{"compound": "Ba2ZnNAs", "space_group": "P21/m, monoclinic", "system": "neutral native nitrogen interstitial, calculated in a cell of 30 atoms", "method": "DFT-HSE06", "calculated maximum gap around the Fermi energy [eV]": 1.163, "calculated energy of the lowest unoccupied state relative to the highest occupied state [eV]": 1.163, "net μ_spin per cell [μ_B]": 1, "maximum local spin moment [μ_B]": 0.218}
{"compound": "In2TeS4", "space_group": "I4/m, tetragonal", "method": "DFT-PBEsol", "calculated maximum gap around the Fermi energy [eV]": 1.399, "calculated energy of the lowest unoccupied state relative to the highest occupied state [eV]": 1.399}